First-principles data

compound, space group, theory, calculated Eg [eV]
indium lead sulfide (In4PbS3), I4/mmm, hybrid DFT (HSE06), 0.00